Within HSE06 on r²SCAN+rVV10 geometries, N-doped m-HfO<sub>2</sub> (P21/c), 6.25% of anion sites substituted, with 3.12% compensating O vacancies (Hf<sub>32</sub>O<sub>58</sub>N<sub>4</sub> supercell, cell shape and volume relaxed to zero stress) (remark: not checked against measurements) is found to have a HOMO energy relative to the polar Pca2_1 phase, anion-aligned of 0.17 eV and a conduction band minimum relative to that of the polar Pca21 phase (aligned at the anions) of -0.05 eV. Cd-doped, O-deficient tetragonal Hf<sub>0.5</sub>Zr<sub>0.5</sub>O<sub>2</sub> (P42/nmc) with Cd on 6.25% of cation sites and compensating vacancies on 3.12% of O sites (cell and ions relaxed to zero stress, single Hf<sub>15</sub>Zr<sub>15</sub>Cd<sub>2</sub>O<sub>62</sub> SQS cell) was studied in HSE06 on r²SCAN+rVV10 geometries (remark: not checked against measurements; the tetragonal cell is distorted, and is tetragonal only on average), where its HOMO energy relative to the polar Pca2_1 phase, anion-aligned equals -0.10 eV and its conduction band minimum relative to that of the polar Pca21 phase (aligned at the anions) equals 0.45 eV. antipolar orthorhombic (Pbca) ZrO2 with uncompensated vacancies on 6.25% of the O sites (stress-free, Zr32O60 cell) was studied in HSE06 on r²SCAN+rVV10 geometries (remark: not checked against measurements), where its HOMO energy relative to the polar Pca2_1 phase, anion-aligned equals 0.03 eV and its conduction band minimum relative to that of the polar Pca21 phase (aligned at the anions) equals -0.08 eV. monoclinic (P21/c) HfO2 with Ta on 12.5% of the cation sites and N on 6.25% of the anion sites (stress-free, one quasi-random Hf28Ta4O60N4 cell) was studied in HSE06 on r²SCAN+rVV10 geometries (remark: not checked against measurements), where its HOMO energy relative to the polar Pca2_1 phase, anion-aligned equals -0.17 eV and its conduction band minimum relative to that of the polar Pca21 phase (aligned at the anions) equals -0.02 eV. Within HSE06 on r²SCAN+rVV10 geometries, HfO<sub>2</sub>:V,N (antipolar Pbca, V = 12.5% of cations, N = 6.25% of anions) (cell and ions relaxed to zero stress, single Hf<sub>28</sub>V<sub>4</sub>O<sub>60</sub>N<sub>4</sub> SQS cell) (remark: not checked against measurements) is found to have a HOMO energy relative to the polar Pca2_1 phase, anion-aligned of -0.14 eV and a conduction band minimum relative to that of the polar Pca21 phase (aligned at the anions) of -0.15 eV. non-polar orthorhombic (Pbcn) HfO2 with N on 3.12% of the anion sites and compensating vacancies on 1.56% of the O sites (stress-free, Hf32O61N2 cell) was studied in HSE06 on r²SCAN+rVV10 geometries (remark: not checked against measurements), where its HOMO energy relative to the polar Pca2_1 phase, anion-aligned equals 0.14 eV and its conduction band minimum relative to that of the polar Pca21 phase (aligned at the anions) equals -0.19 eV. antipolar orthorhombic (Pbca) HfO2 with Y on 12.5% of the cation sites, Ce on 6.25% of the cation sites and compensating vacancies on 3.12% of the O sites (stress-free, one quasi-random Hf26Y4Ce2O62 cell) was studied in HSE06 on r²SCAN+rVV10 geometries (remark: not checked against measurements; the polar phase is strongly distorted), where its HOMO energy relative to the polar Pca2_1 phase, anion-aligned equals -0.06 eV and its conduction band minimum relative to that of the polar Pca21 phase (aligned at the anions) equals 0.00 eV. Within HSE06 on r²SCAN+rVV10 geometries, zirconium-alloyed HfO<sub>2</sub> in the tetragonal P42/nmc structure with the solute occupying 25% of cation positions and filling one by one the adjacent cation layers stacked along the a axis of the polar cell (Hf<sub>24</sub>Zr<sub>8</sub>O<sub>64</sub> supercell, cell shape and volume relaxed to zero stress) (remark: not checked against measurements) is found to have a HOMO energy relative to the polar Pca2_1 phase, anion-aligned of -0.18 eV and a conduction band minimum relative to that of the polar Pca21 phase (aligned at the anions) of 0.05 eV.